Simulation summary

1. H-covered Si(110), band of the Si-H stretch of SiH bonded to three Si (2 modes per cell) at the reacting site before the step H* + H* → H2(g) (at two bonded surface atoms (Si-H and Si-H)), 1.3 nm² cell: r2SCAN+rVV10 mean bond distance of the stretching bonds 1.495 Å, longitudinal interatomic force constant (Cartesian IFC) of the bond 15.8 eV/Å²
2. Co_5 cluster on the clean distorted cubic TaN(100) surface, lowest total energy among the structures sampled, no cluster-surface reaction: GGA-PBEsol (remark: the same calculation in r2SCAN+rVV10 missed its lab check; a soft, vacancy-free slab, unlike the real crystal) island binding energy per atom with respect to well-separated adatoms (> 0 if bound) 0.74 eV, reaction energy for cluster(N) → cluster(N−1) + isolated adatom, all adsorbed 1.18 eV, energy per atom above the bulk-metal reference 1.18 eV, binding energy per atom relative to free atoms (positive = bound) 4.64 eV, fragmentation energy into adsorbed clusters of 3 and 2 atoms 1.31 eV
3. polar Pca2₁ ZrO₂ containing Y on 6.25% of cation sites together with compensating O-site vacancies on 1.56% of O sites, single-domain (111) epitaxial film at -3% in-plane biaxial strain, single Zr₃₀Y₂O₆₃ SQS, 1 ∥ long axis, 3 ∥ polarization defined relative to the fluorite phase: r²SCAN (remark: not checked against measurements) C11 387 GPa, C22 394 GPa, C33 390 GPa, C23 136 GPa, C13 146 GPa, C12 178 GPa
4. dried a-SiO₂ slab with a free OH coverage of 1.4 nm⁻² and strained Si exposed at the surface, O atom (bonded to C, and to Si of the surface) of intact adsorbed acetone, 0.69 nm⁻² coverage: HSE06 ΔSCF on r2SCAN+rVV10 geometries (remark: not checked against measurements; one small patch, and a learned potential made the glass; the surface is metastable, as it has a lower form; at best metastable, as a reacted form is lower; less sure, as electrons probably drifted into a level that the hole pulls down) core-level O 1s binding-energy shift (relative to O bonded to C in gaseous acetone) 2.59 eV
5. short-circuited TiN(111)/AlN(0001)/TiN(111) capacitor with a wurtzite film and Ti-terminated electrodes, single-domain slab with 6 cation planes, TiN in the NaCl structure strained to fit it, atomically abrupt interfaces: PBEsol on r2SCAN+rVV10 geometries (remark: not checked against measurements; the film is so thin that its interfaces distort its middle; sensitive to spin) normal component of the electric field within the film (negative if directed against the polarisation) 1.8 MV/cm
6. reaction Mo((CH3)3CN)2(N(CH3)2)2* → Mo(CH3C(CH2)(CH3)N)((CH3)3CN)(N(CH3)2)2* + H* on Mo(110) precovered with 3.4 N(CH3)2 per nm², surface cell area 1.75 nm²: RPBE//rev-vdW-DF2 (remark: the layer rearranges into a higher form than its reference, and a lower one may exist) ETS − E(gas-phase reactant) 6.67 eV
7. Hf₀.₅Zr₀.₅O₂:Si (Pca2₁, Si on 6.25% of cation sites), Hf₁₅Zr₁₅Si₂O₆₄ SQS (one configuration), (001) film strained biaxially by -3%, collective polarization reversal, anions crossing the cation planes, Pbcm-mediated: HSE06 on r2SCAN+rVV10 geometries theoretical bandgap energy (at the transition state) 5.44 eV
8. Mo-site Co at the symmetric tilt grain boundary with (112) boundary plane and [11̄0] tilt axis in C11b MoSi₂, one impurity atom per 0.82 nm²: RPBE (remark: not checked against measurements) energy of the solute at its most stable segregation site minus that on a substitutional site in bulk MoSi₂ -0.61 eV
9. Al adatom on the Al termination of C2/m-CuAl(111̄), β = 125° unit cell, top atoms displaced to the lowest-energy structure found in the original surface cell: PBEsol + transition-state theory with r2SCAN vibrations (remark: the same calculation in r2SCAN missed its lab check on pure metals' adatoms; a lower path may exist; another, rearranged cut of this plane is lower; this form of the face wouldn't be stable in equilibrium) log10 D of the defect itself, not weighted by its concentration, in cm²/s at 300 °C across [11̄0] -9.2
10. cubic iridium (Ir) (space group Fm3̄m), unsupported 1.11-nm-thick nanosheet with (111) faces, made, 5 atomic layers thick, top surface covered by an ordered nitrogen overlayer at 7.8 atoms nm⁻², T = 300 K, current ∥ [101̄]: r²SCAN (remark: not checked against measurements; the adsorbed layer is unstable against desorbing as molecules; for the clean film: its moments are unsure) ballistic conductance ratio G/G_clean (same crystallographic direction) 0.805
11. amorphous In-Ga-Zn-O (In:Ga:Zn = 2:1:1), In atom (neighbours O at 2.04, 2.04, 2.18, 2.18 and 2.29 Å; nearest metal Zn at 2.92 Å; 2.57 Å from the defect) at interstitial H (charge +1; as a hydroxyl; nearest metals In at 2.6 Å, Ga at 2.6 Å, In at 2.7 Å, Ga at 2.8 Å and In at 2.8 Å): r2SCAN ΔSCF (remark: not checked against measurements; a learned potential made the glass; without the cell's charged background, about 0.2 eV higher per unit of positive charge) In 3d core-level binding energy shift relative to the In average in the defect-free film 0.49 eV
12. substrate-free ZrO₂ film 6 cation layers thick, cut parallel to the (010) plane of the monoclinic P21/c crystal, 2 O replaced by 2 F apiece on each surface per 27 Å² cell: one-shot HSE06 on r2SCAN+rVV10 orbitals and geometries (remark: this method missed its lab check; the k-mesh can miss a band edge) ionization energy from the bulk VBM averaged over both surfaces 9.77 eV